First-principles data

With rigid-ion Morse (force field), we obtain for Ca2Ti2SnSiO10 [C2] a lowest zone-center optical phonon frequency (negative if imaginary) of -46.28 1/cm. Calculations on Ag2GeTe2S [Cmc21] with r2SCAN yield a lowest zone-center optical phonon frequency (negative if imaginary) of 22.76 1/cm. With HSE06, we obtain for Cl4 K2 Na1 Rb1 [P2/m] a lowest zone-center optical phonon frequency (negative if imaginary) of 45.36 1/cm. With PBEsol, we obtain for Sc2Se3 [Pnma] (+1.5% biaxial strain in the (001) plane) a lowest zone-center optical phonon frequency (negative if imaginary) of 63.17 1/cm. Calculations on MgCd$_{2}$WO$_{6}$ [R3] ([0001], [11$\bar{2}$0] shear strain component = +4.5%) with r2SCAN yield a lowest zone-center optical phonon frequency (negative if imaginary) of 44.49 1/cm, an ε$_{∞}$ (isotropic average) of 4.902 and a n$_{∞}$ (orientational average) of 2.214. Calculations on Ba$_{2}$CdIn [Fm$\bar{3}$m] with PBEsol yield a lowest zone-center optical phonon frequency (negative if imaginary) of 54.69 1/cm. With PBEsol, we obtain for CdScNaH6 [P-6] a lowest zone-center optical phonon frequency (negative if imaginary) of 36.19 1/cm, an ε$_{∞}$ (isotropic average) of 6.154, a n$_{∞}$ (orientational average) of 2.481 and a n$_{e}$ − n$_{o}$ of 0.031. With LDA, we obtain for strontium carbonate [Imm2] a lowest zone-center optical phonon frequency (negative if imaginary) of 82.31 1/cm. With r2SCAN, we obtain for AgSbS [C2/m] a lowest zone-center optical phonon frequency (negative if imaginary) of 25.12 1/cm. Calculations on CoMn$_{2}$Ni [P4/mmm] (with the lattice vectors of CoPt$_{2}$Ni) with r2SCAN yield a lowest zone-center optical phonon frequency (negative if imaginary) of 157.2 1/cm. With r2SCAN, we obtain for Ga$_{4}$AlSbAs$_{4}$ [R3m] a lowest zone-center optical phonon frequency (negative if imaginary) of 40.85 1/cm. With MACE-MPA-0+D3(BJ) (machine-learned potential), we obtain for Ga$_{3}$AlAs$_{2}$Sb$_{2}$ [Pmm2] (biaxially strained by +0.8% in the (100) plane) a lowest zone-center optical phonon frequency (negative if imaginary) of 53.12 1/cm. With LDA, we obtain for CaCuO2 [P4/mmm] (+0.75% uniaxial strain along [110]) a lowest zone-center optical phonon frequency (negative if imaginary) of 151.2 1/cm. Calculations on TaNbRh$_{2}$Pt$_{2}$Zn$_{2}$ [C222] with r2SCAN yield a lowest zone-center optical phonon frequency (negative if imaginary) of 81.14 1/cm. Calculations on ZrTa [P4/nmm] with PBEsol yield a lowest zone-center optical phonon frequency (negative if imaginary) of 101.2 1/cm, an e-ph resistivity at 300 K (I ∥ ab) of 31.90 μΩ cm, a phonon resistivity ρ$_{ph}$ parallel to c at T = 300 K of 52.98 μΩ cm, an e-ph coupling constant of 1.151 and a mean free path of electrons at 300 K of 1.977 nm. With PET-MAD-S 1.6 (machine-learned potential), we obtain for RuGe$_{2}$ [C2/m] a lowest zone-center optical phonon frequency (negative if imaginary) of 103.7 1/cm.